Calculated properties

At the DFT (PBEsol) level, Hg2PbSiAs4 in I-42m shows a V/N of 26.8 Å3/atom.